Simulation summary

Crystal, Symmetry, System, Method, Remark, Result
Ag₂Cu₇, "Immm, No. 71", -, MACE-MPA-0 (machine-learned potential), -, atomic volume 13.5 Å^3/atom
Cd7S6Se, R3m, "neutral S vacancy (site 4 of 6), 42-atom cell", HSE06 hybrid DFT, -, theoretical widest gap in the density of states around EF 1.841 eV; theoretical E_gap (HOMO-LUMO) 1.841 eV
ScAu₈Ag₂(100), "C2/m, No. 12", 21.4 Å film, HSE06 hybrid DFT, -, WF 4.27 eV
Ru₂Pt₂CuAgAl₁₂, "I4mm, No. 107", -, r2SCAN meta-GGA, -, formation enthalpy -0.39 eV per atom
Ti₂Fe₂Rh₂GaAl, "P4̄m2, No. 115", "neutral Fe_Ti defect (site 1 of 2), 32-atom cell", r2SCAN meta-GGA, "doubtful: the moment doesn't fit the electron count, so bands are partly filled on this k-mesh", M_tot per cell 4.222 Bohr magnetons; largest single-site spin moment (m_max) 3.194 Bohr magnetons
CaLaPd₂As₂, "P3̄m1, No. 164", "neutral V_Pd defect, 24-atom cell", HSE06 hybrid DFT, -, average DOS within approximately ±0.4 eV of the Fermi level 0.261 states/eV per atom
TaMn₄Cr, "Amm2, No. 38", -, r2SCAN meta-GGA, doubtful, average DOS within approximately ±0.4 eV of the Fermi level 0.616 states/eV per atom; degree of spin polarisation around EF -15.17 %; largest single-site spin moment (m_max) 3.713 Bohr magnetons; excess enthalpy over a mechanical mixture of Cmmm TaCr₅ and Cmmm TaMn₅ -86.81 meV atom⁻¹
LiBr, "P4₂/mnm, No. 136", "Se_Br defect, 1 in 16", r2SCAN meta-GGA, -, M_tot per cell 0.998 Bohr magnetons; largest single-site spin moment (m_max) 0.511 Bohr magnetons
PdNi₄(100), "C2/m, No. 12", 7.2 Å film, MEAM (force field), -, surface energy σ 1.79 J/m2
ScSbO₄, "I4₁md, No. 109", "Ge_Sb defect, 1 in 4", vdW-DF-cx, -, M_tot per cell 0.926 Bohr magnetons; largest single-site spin moment (m_max) 0.225 Bohr magnetons
NiCuSn2, P-3m1, "(10-10) surface, 13.9 Å film", r2SCAN meta-GGA, -, mean NN distance 2.529 angstrom; film thickness measured between the outermost atomic centers 12.48 angstrom; min. internuclear distance 2.477 angstrom
InGaSe₃(010), "Cc, No. 9", 11.9 Å film, GGA-PBEsol, -, EA 4.56 eV